Simulation summary

| compound | space group | method | computed bandgap energy [eV] |
|---|---|---|---|
| Ge6Si6PS26 | P1 | r2SCANh | 1.5 |